Computed values

At the r²SCAN+rVV10 shifted to the HSE06 gap level, PaBaCs₂Se₄ (space group P2/m) shows a theoretical blueshift of the absorption onset from the bandgap of 0.26 eV, a direct absorption edge (α = 10 μm⁻¹) of 4.24 eV, an α at 589 nm (direct transitions only) of 0.00 per μm and a theoretical maximum power conversion efficiency of a 0.5 μm thick solar cell from direct absorption of 8.2 %.
At the DFT-r2SCAN level, Ir₃CrTi₄ (space group P4/mmm) shows a nearest-neighbour Ti–Cr distance of 2.61 Å and a nearest-neighbour Ti–Ir distance of 2.65 Å.
According to DFT-r2SCAN, SnZnTeO₆ (space group P3̄1c) has a nearest-neighbour Te–O distance of 1.93 Å, a nearest-neighbour Zn–O distance of 2.07 Å and a nearest-neighbour Sn–O distance of 2.09 Å.
According to DFT-r2SCAN, Np₂CuLiO₂Se₂ (space group P4̄m2) has an atomic volume of 17.3 Å³/atom.